First-principles data

tetragonal GeSnS<sub>4</sub> (space group I-4, #82)
functional: PET-MAD-S 1.6 (machine-learned potential)
formation energy per atom: -0.44 eV atom⁻¹

cubic zinc (space group Fm-3m, #225)
functional: vdW-DF3-opt2
DOS near E<sub>F</sub> (about ±0.2 eV): 0.304 states/eV per atom
avg. Fermi velocity v<sub>F</sub>: 14.89 10⁵ m/s

tetragonal Ga<sub>3</sub>AlP<sub>4</sub> (space group P-4m2, #115), +1.5% biaxial (001) strain at constant perpendicular cell length
functional: DFT-PBEsol
strain energy: 4.877 meV atom⁻¹
mean in-plane stress (negative in compression): 2.749 GPa

rhombohedral GaAlP<sub>2</sub> (space group R3m, #160)
functional: DFT-HSE06
average volume per atom: 20.4 Å3/atom

ThSi2-type YSi2 (space group I41/amd), +0.5% biaxial strain in the (001) plane
functional: DFT-r2SCAN
DOS near E<sub>F</sub> (about ±0.2 eV): 0.416 states/eV per atom
strain energy: 0.255 meV atom⁻¹
mean in-plane stress (negative in compression): 0.438 GPa

Pd2Si (space group P-62m)
functional: DFT-PBEsol
lowest ω<sub>opt</sub>(Γ) (< 0 if imaginary): 48.41 cm-1

RhAu3 (space group Pm-3m)
functional: DFT-PBEsol
v<sub>L</sub> (polycrystal): 3.685 km/s
transverse elastic wave velocity in the polycrystal: 1.364 km/s
elastic-constant Debye temperature T<sub>D</sub>: 182.7 K

BaCa2Br6 (space group P-31m)
functional: DFT-HSE06
remark: without LO-TO splitting
highest-frequency Γ mode without LO–TO splitting: 204 cm-1

YAg2In4 (space group P4/mmm)
functional: DFT-r2SCAN
electron-phonon resistivity at 300 K: 23.0 μΩ cm

monoclinic In<sub>2</sub>GaAlP<sub>3</sub>Bi (space group Cm, #8)
functional: DFT-HSE06
formation energy per atom: -0.27 eV atom⁻¹

tetragonal YScO<sub>2</sub>S (space group P4mm, #99)
functional: DFT-r2SCAN
lowest ω<sub>opt</sub>(Γ) (< 0 if imaginary): 143.1 cm-1
direction-averaged optical dielectric constant: 4.557
Tr(κ<sub>L</sub>)/3 at room temperature: 14.13 W/(m·K)
lattice thermal conductivity perpendicular to the c axis at room temperature: 16.21 W/(m·K)
lattice thermal conductivity (κ<sub>xx</sub> + κ<sub>yy</sub> + κ<sub>zz</sub>)/3 at room temperature with one isotope per element: 14.16 W/(m·K)
long-wavelength refractive index n<sub>∞</sub> averaged over polarisation directions: 2.135

ZrSn3O8 (space group Pmmm)
functional: DFT-r2SCAN
computed smallest direct gap: 2.302 eV